DFT results

| compound | space group | method | maximum site-projected spin moment [μ_B] |
|---|---|---|---|
| GdGaO3 | C2/m | r²SCAN | 6.852 |
| orthorhombic cadmium manganese telluride (CdMnTe₂) | Pmmm | PW91 | 4.363 |